DFT results

Calculations on Y3ZrO6 (R-3) with DFT (r2SCAN) yield a bulk modulus of 153 GPa.
Calculations on the (221) surface of Gd3CuO6 (Cmc21) with DFT (r2SCAN) (remark: may be polar) yield a surface energy of 1.02 J/m2.
With DFT (r2SCAN), we obtain for Co3Ge2 (R-3m) an energy of the cheapest swap of two unlike atoms of 1.83 eV.
Calculations on CuInW2O8 (C2/c) with DFT (r2SCAN) yield a bulk modulus of 137 GPa.
Calculations on the (001) facet of Hf2Cr2C3 (C2/m) with r²SCAN+rVV10 yield a work function of 3.99 eV.
With r²SCAN+rVV10, we obtain for AgFeMo2O8 (P2/c) a calculated least direct gap of 1.39 eV.
Calculations on DyCuAl3 (I4mm) with revTPSS yield a volume of 17.8 Å³/atom.
With r²SCAN+rVV10, we obtain for the (110) facet of Ta3Nb2 (I4/mmm) a surface energy of 2.70 J/m2.
Calculations on Y2AgGa (Fm-3m) with DFT (r2SCAN) yield a density of 6.29 g/cm³, an energy above competing phases of 22 meV/atom, a cohesive energy of 4.01 eV/atom and a states at Fermi level of 0.57 per eV per atom.
With DFT (r2SCAN), we obtain for TiGe (Pnma) a bulk modulus of 135 GPa.
With DFT (LDA), we obtain for the (023) surface of Ti3AlN (Cmcm) a surface energy of 2.43 J/m2.
With r²SCAN+rVV10, we obtain for Sr4Pt3Cu (Pmm2) a bulk modulus of 52 GPa.
Calculations on LaNi5Ge3 (Cmcm) with DFT (r2SCAN) yield a formation energy of -0.52 eV/atom.
Calculations on Lu3B5O12 (Pmna) with DFT (r2SCAN) yield a density of 7.08 g/cm³, an energy above competing phases of 0 meV/atom and a cohesive energy of 7.05 eV/atom.
With r²SCAN, against HSE06's band edges, we obtain for P_Se in MgZn3Se4 (P-43m) a defect's acceptor level, above the valence-band top of 0.93 eV and a defect's deepest level, from the nearer band edge of 0.93 eV.
With r²SCAN+rVV10, we obtain for ReSb7As24Te48 (Cm) a shear modulus of 14 GPa and a Young's modulus of 35 GPa.
Calculations on FeZr11Sn4O32 (P1) with DFT (r2SCAN) yield a calculated band gap of 1.25 eV.
Calculations on a neutral Ga vacancy in TiVGaC (P-3m1) with DFT (r2SCAN) yield a change of the net moment by a vacancy of 0.95 μB.
Calculations on the (110) facet of MgZnS2 (Pna21) with r²SCAN+rVV10 yield an ionization potential of 6.74 eV.
With r²SCAN+rVV10, we obtain for YNiGa3Ge (I4mm) a formation energy of -0.55 eV/atom.
With RPBE, we obtain for the (112) facet of CuAu-ordered InGaSb2 (remark: relaxed again to a volume 9% larger than its try's) an adsorption energy of O by RPBE of 0.66 eV, an adsorption energy of CO by RPBE of -0.08 eV and an adsorption energy of O less that of CO by RPBE of 0.74 eV.
Calculations on the (001) facet of Lu3GeSe2 (Immm) with r²SCAN+rVV10 yield a work function of 2.65 eV.
With hybrid DFT (HSE06), we obtain for Ca5In2Sb6 (Pbam) a calculated band gap of 0.63 eV. In experiments on it, the optical gap is 0.64 eV (Ca5Ga2As6 type, optical absorption).
With DFT (r2SCAN), we obtain for the (10-2) surface of SrZr5O11 (P21/c) an ionization potential of 6.21 eV.
With r²SCAN+rVV10, we obtain for the (101) facet of BaSrBi3 (Pnna) a surface energy of 0.50 J/m2.
Calculations on La16VCu15Sb32 (I-42m) with r²SCAN+rVV10 yield a largest atomic moment of 2.26 μB, a magnetisation of 0.00 T, a size of the spin polarisation at Fermi level of 0.00 % and a lead of parallel spins over the best other order of -20 meV per magnetic atom.
Calculations on the (010) facet of ScSnH (Cmcm) with DFT (r2SCAN) yield a surface energy of 0.71 J/m2.
With DFT (r2SCAN), we obtain for CaTi7Co16Ge8 (Fm-3m) a shear modulus of 93 GPa and a Young's modulus of 238 GPa.
With DFT (r2SCAN), we obtain for Sc4SeS5 (C2/m) a density of 3.14 g/cm³, an energy above competing phases of 95 meV/atom and a cohesive energy of 5.39 eV/atom.
With DD-RSH-CAM, we obtain for NaSmGeO4 (Pnma) (remark: 4f levels left out) a calculated band gap of 7.47 eV.
With DFT (r2SCAN), we obtain for the (113) facet of ScPtSi2 (Pnma) a surface energy of 1.46 J/m2.
Calculations on MgHgZn2Se4 (I-4) with DFT (r2SCAN) yield a formation energy of -0.85 eV/atom.